Computed values

| formula | symmetry | system | theory | remark | result |
|---|---|---|---|---|---|
| isolated system of one neutral silicon atom and one neutral zirconium atom | - | lowest electronic state found, unrestricted calculation | scalar-relativistic r2SCAN | - | expectation value of S² (0.5 Å apart) 2.01; expectation value of S² (0.6 Å apart) 2.01; expectation value of S² (0.7 Å apart) 2.01; expectation value of S² (0.8 Å apart) 2.01; expectation value of S² (0.9 Å apart) 2.02; expectation value of S² (1 Å apart) 2.02 |
| TiN (100), bare | - | reaction Ru(tmm)(CO)3 → Ru(tmm)(CO)2* + CO* (Ru(tmm)(CO)3 = tricarbonyl(trimethylenemethane)ruthenium) at a full inhibitor layer of 1-hexyne (bound by BuCCH → C6H9* + ½ H2; 5.6 per nm²), surface cell area 1.78 nm², p = 10 Pa | transition-state theory on r2SCAN+rVV10 | not checked against measurements; a higher saddle may lie on the way; a spectator ligand has slipped on or left its metal; an unconfirmed saddle; the inhibitors move aside, over an unknown barrier; with estimated vibrations | log10 of the reverse rate constant in s⁻¹ (250 °C) 1.6 |
| C on Si's site near the interface of nitrided SiO2 on the polar faces of 4H-SiC | - | 5.8 Å into the 4H-SiC from interface 1, the Si face, (0001), of 4H-SiC against nitrided SiO2, at a site bonded to 4 C | hybrid DFT (HSE06) | one site in one model; one charge is only metastable; this method missed its lab check | transition level above valence band of 4H-SiC (+2/+1) -0.37 eV; transition level below conduction band of 4H-SiC (+2/+1) 3.50 eV; transition level above valence band of amorphous SiO2 (+2/+1) 2.12 eV; transition level below conduction band of amorphous SiO2 (+2/+1) 5.35 eV; transition level above valence band of 4H-SiC (+1/0) -0.11 eV; transition level below conduction band of 4H-SiC (+1/0) 3.24 eV |
| a-InGaZnO₄ (cooling rate 270 K/ps) | - | O atom (bonded to 2 In and 2 Ga at 1.99 to 2.16 Å), sample 3, generated by quenching, no defect introduced | DFT (r2SCAN) | such values missed their lab check; a learned potential made the glass | quadrupole coupling C_Q of ¹⁷O 3.20 MHz; field-gradient asymmetry η 0.72 |
| IrAl(110) slab with one N atom substituted at the Ir site 4.4 Å below its Al/Ir-terminated surface | - | off-site relaxation of N | rev-vdW-DF2 | - | height of N above the clean surface's top atoms -3.51 Å; displacement of N from the lattice site 1.25 Å; distance from N to the nearest Al 1.97 Å; distance from N to the nearest Ir 2.09 Å; Bader charge of N -1.99 e; largest displacement of a host atom 0.37 Å |
| α-cristobalite SiO₂(101) with 4.9 Q³ silanols/nm² | - | I atom (in HfI3; bonded to Hf; accepting an H bond from O; one of 3 alike) of the adsorbed product of the step O-H* + HfI4 → O-HfI3* + HI, adsorbate coverage of 0.61 per nm² | r2SCAN ΔSCF on r2SCAN+rVV10 geometries | not checked against measurements; the product may have lower forms | core-level I 3d5/2 binding-energy shift (relative to I bonded to Hf in gaseous HfI4) -1.00 eV; initial-state part of the I 3d5/2 shift (relative to I bonded to Hf in gaseous HfI4) -0.49 eV; final-state (screening) part of the I 3d5/2 shift (relative to I bonded to Hf in gaseous HfI4) -0.51 eV |
| Al-doped wurtzite Ga₀.₇₅Sc₀.₂₅N with Al on 16.7% of cation sites | - | zero stress, single Ga₂₈Sc₁₂Al₈N₄₈ SQS, homogeneous polarization switching via the nonpolar h-BN-like phase | DFT-PBEsol | not checked against measurements | switching barrier 213.1 meV per formula unit; energy of the reversed state relative to the start, with the dopants left in place 0.8 meV per formula unit |
| aqueous cleavage of the Si-N bond of SiH-NH at a corner of the cage Si4(NH)6, whose other corners bear H (a cluster model of silicon nitride) by acid hydrolysis with H3O⁺ | - | associative pathway, 3 additional explicit waters, etchant concentration 1 mol/L | r2SCAN-D4/SMD//B3LYP-D4 | this method missed its lab check; rough, as its top isn't a saddle; ωB97M-V's Si-N barriers are far below those from measured etch rates | Gibbs energy barrier at 25 °C (largest rise from the reactants or any minimum reached first) 11.1 kJ/mol; log10 of the Eyring rate per bond in s⁻¹ (25 °C, 1 mol/L of etchant) 10.8 |
| deposition of WSi₂(s) from WBr₅(g) and 9/4 Si₂H₆(g), releasing 5/2 SiBr₂(g) and 27/4 H₂(g) | - | - | r2SCAN+rVV10//rev-vdW-DF2 | this method missed its lab check, putting depositions too far uphill | electronic reaction energy -0.49 eV; reaction free energy with each gas at 1 bar (200 °C) -4.13 eV; reaction free energy with each gas at 1 bar (300 °C) -4.81 eV; reaction free energy with each gas at 1 bar (400 °C) -5.49 eV |
| gaseous WHF | - | name: fluorohydridotungsten | ωB97M-V//ωB97X-D3(BJ) | - | W 5d share of the orbital emptied by vertical ionization 85 %; F 2p share of the orbital emptied by vertical ionization 10 %; share of the orbital emptied by vertical ionization that lies outside the free atoms' occupied shells 5 %; root-mean-square radius of the orbital emptied by vertical ionization 1.3 Å |
| reaction Rh(C2H4)2(Cp)* → Rh(cyclo[CCHCHCHCH])(C2H4)2* + H* on Rh(211) precovered with 15.7 H per nm² | - | slab area 1.78 × 10⁻¹⁴ cm² per cell | r2SCAN+rVV10//rev-vdW-DF2 | the same calculation in rev-vdW-DF2 missed its lab check on clean surfaces' barriers; any barrier to entering the layer is left out; the slab's lower magnetic state isn't used | energy of the transition state relative to the gas-phase reactant -0.68 eV |
| the gas-phase reaction RuO4 + SiH3NHSiH3 → RuO3(N(SiH3)2)(OH) | - | second reactant: a molecular model of an imide bridge; surface modeled: silicon nitride | r2SCAN-D4//ωB97X-D3(BJ) (ωB97X-V for some structures) | not checked against measurements; a species has a lower, rearranged form | reaction enthalpy at 298 K 89.7 kJ/mol |
| β-Si3N4 | P63/m | Ir on Si's site | r2SCAN with HSE06 band edges | the carriers may be the host's own; a charge may not be stable | lowest stable charge -5 e |
| β-ZrF4(100) | - | ligand transfer F* + AlCl(CH3)2 → CH3* + AlFCl(CH3), which hands CH3 to a top Zr atom (originally bonded to 6 F; already with 2 CH3 in place of as many F), 1.54 nm² cell | r2SCAN+rVV10 | this method missed its lab check on barriers; a higher saddle may lie on the way; a lower path may exist; the barrier may be largely the molecule's release from another site; the saddle may be that of another motion | activation barrier (from the adsorbed state) 2.13 eV; transition-state energy (relative to the separated reactants) 0.53 eV; reverse barrier (from an intermediate) 1.21 eV |
| CoCp2 adsorbed on Ge(100)-(2×1), with one H on each dimer atom | - | 0.78 intact molecules per nm² | rev-vdW-DF2//r2SCAN+rVV10 | not checked against measurements; the gap nearly closes, so it's sensitive to the cell and method | adsorption energy (negative if bound) -0.55 eV |
| amorphous multicomponent oxide with In, Ga and Zn cations in a mole ratio of 5:1:6 | - | O atom (bonded to 2 In and 2 Zn; 2.45 Å from the defect) at an O vacancy holding one H (charge -1; as H on metal; the missing O was bonded to 2 In and 2 Zn; nearest metals Zn at 2.0 Å, Zn at 2.1 Å, In at 2.1 Å, In at 2.3 Å and In at 3.7 Å) | LAK on r2SCAN geometries | such values missed their lab check; a learned potential made the glass; metals trap two of the electrons, and in HSE06 such forms are almost never as stable as charge +1; includes a lasting rearrangement of the glass | quadrupole coupling C_Q of ¹⁷O -3.14 MHz |
| gaseous VOBr3 | - | name: tribromooxovanadium | B2GP-PLYP-D3(BJ)//ωB97X-D3(BJ) | not checked against measurements | adiabatic ionization energy 10.53 eV; vertical electron affinity 2.29 eV; adiabatic electron affinity 2.85 eV; anion vertical detachment energy 3.04 eV |
| one Ru atom on suspended single-layer 1H-WSe₂ with one O substituting for Se on the upper side | - | - | HSE06+rVV10 on r2SCAN+rVV10 geometries | the same calculation in r2SCAN+rVV10 missed its lab check | energy relative to the free atom (at the transition state for passing through) -0.43 eV; energy relative to an adatom on the pristine sheet (at the transition state for passing through) 1.51 eV |
| bare Ir(111) surface | - | reaction NMe2* → NMe* + CH3* (ligand's decomposition on a metal; following HNMe2 → NMe2* + H), slab model with a 1.02 nm² lateral cell | r2SCAN+rVV10 | - | activation barrier 1.66 eV; reverse barrier 1.99 eV |
| amorphous multicomponent oxide with In, Ga and Zn cations in a mole ratio of 4:1:1 | - | O atom (bonded to 3 In and 1 Ga; 3.22 Å from the defect) at interstitial H (charge -1; as a hydroxyl; nearest metals In at 2.3 Å, Zn at 2.4 Å, In at 2.6 Å, In at 2.7 Å and In at 3.4 Å) | HSE06 on r2SCAN geometries | such values missed their lab check; a learned potential made the glass; it may ionize in a larger cell; metals trap two of the electrons, and in HSE06 such forms are almost never as stable as charge +1; includes a lasting rearrangement of the glass | quadrupole coupling C_Q of ¹⁷O 3.62 MHz |
| gas-phase reaction Ti(C5Me5)Et3 → Ti(C5Me5)HEt2 + C2H4 | - | - | ωB97M-V//PBE0-D3(BJ) | not checked against measurements | activation enthalpy at 298 K (one step) 133.0 kJ/mol; Gibbs energy of activation at 298 K and 1 bar (one step) 135 kJ/mol; Gibbs energy of activation at 500 K and 1 bar (one step) 137 kJ/mol; Gibbs energy of activation at 700 K and 1 bar (one step) 138 kJ/mol |
| gaseous WCl(OH)⁻ | - | anion of: chloro(hydroxo)tungsten | ωB97M-V//ωB97X-D3(BJ) | - | ground-state spin multiplicity 4 |
| isolated system of one neutral sodium atom and one neutral cadmium atom | - | lowest-energy state found, μ > 0 for Cd(δ+) polarity | scalar-relativistic r2SCAN | - | dipole moment (3 Å apart) -1.19 D |
| amorphous multicomponent oxide with In, Ga and Zn cations in a mole ratio of 2:3:1 | - | sample 1, generated by quenching, no defect introduced | HSE06 ΔSCF on r2SCAN geometries | such values missed their lab check; a learned potential made the glass | change in the mean binding-energy difference O 1s less In 3d (relative to crystalline In2O3) 0.28 eV; change in the mean binding-energy difference O 1s less Ga 2p (relative to crystalline β-Ga2O3) -0.36 eV; change in the mean binding-energy difference O 1s less Zn 2p (relative to crystalline ZnO) -0.06 eV |
| N₂H₄ on W(110) | - | - | detailed balance with unit sticking on rev-vdW-DF2 | this method missed its lab check on binding energies | log10 of the desorption rate constant in s⁻¹ (200 °C) -1.6; log10 of the desorption rate constant in s⁻¹ (300 °C) 1.6; log10 of the desorption rate constant in s⁻¹ (400 °C) 3.9 |
| O₂ interstitial in amorphous In-Ga oxide with a cation ratio of In:Ga = 2:1 | - | at a site next to a void, relaxing in charge state 0 to triplet O₂ with one O–In bond of 2.46 Å and the other O not bonded to any metal | HISS | a learned potential made the glass; not checked against measurements, and a related check on crystals missed; one site in one model | transition level below conduction band (0/-2) 1.71 eV; transition level below conduction band (0/-1) 2.08 eV; transition level below conduction band (-1/-2) 1.34 eV |
| HfO₂:La (6.25 cat%) in the monoclinic P21/c phase with compensating V_O on 1.56% of sites | - | fully relaxed, single Hf₃₀La₂O₆₃ SQS | DFT-PBEsol | - | mean static permittivity (at fixed strain) 19.0; lowest principal static permittivity (at fixed strain) 15.9; middle principal static permittivity (at fixed strain) 19.9; highest principal static permittivity (at fixed strain) 21.3 |
| ZrSi2-type LuGe₂ | - | r2SCAN-relaxed structure, c < a < b | r2SCAN+SOC + Boltzmann transport with a constant relaxation time | the same calculation in r2SCAN missed its lab check on Hall coefficients for a constant mean free path; so anisotropic that a polycrystal's value can lie far from the mean | ordinary weak-field Hall coefficient at 295 K (negative if electron-like) (field along a) 1.12 ×10⁻¹⁰ m³/C; ordinary weak-field Hall coefficient at 295 K (negative if electron-like) (field along b) -0.055 ×10⁻¹⁰ m³/C; ordinary weak-field Hall coefficient at 295 K (negative if electron-like) (field along c) 2.63 ×10⁻¹⁰ m³/C; ordinary weak-field Hall coefficient at 295 K (negative if electron-like) (averaged over directions) 1.23 ×10⁻¹⁰ m³/C |
| cubic In₂O₃ (space group Ia-3) in which H replaces 2.08% of the O atoms (9.5×10²⁰ cm⁻³) | - | regularly spaced neutral dopants, constrained to the pristine r2SCAN cell, no SO coupling | TASK on r2SCAN geometries | not checked against measurements | Fermi level above the conduction band edge (undoped host with as many electrons in rigid bands) 1.110 eV; density of states at the Fermi level (undoped host with as many electrons in rigid bands) 1.6e+21 per eV per cm³ |
| isolated system of one neutral argon atom and one neutral tantalum atom | - | lowest electronic state found, relative to the separated-atom limit | scalar-relativistic MP2 | not checked against measurements; lacks spin-orbit coupling, which matters here | interaction energy (1 Å apart) 139.3 eV; interaction energy (1.1 Å apart) 92.05 eV; interaction energy (1.2 Å apart) 61.23 eV; interaction energy (1.3 Å apart) 41.38 eV; interaction energy (1.4 Å apart) 28.03 eV; interaction energy (1.5 Å apart) 19.03 eV |
| 2H-AlN | - | boron-lithium pair (BAl–LiAl), lowest-energy structure taken separately for each charge | DFT (r2SCAN) | not checked against measurements | transition level above valence band (-1/-2) 1.55 eV; pressure coefficient of the transition level's height above the valence band (-1/-2) 0 meV/GPa; pressure coefficient of the transition level's depth below the conduction band (-1/-2) 42 meV/GPa |
| vacant O site in amorphous In–Ga oxide (In:Ga = 1:5) | - | 180-atom model no. 2 | DFT (r2SCAN) | a learned potential made the glass; not checked against measurements; the RPA puts such levels lower in energy | transition level below conduction band (+2/0, between each charge's most stable site) -0.20 eV |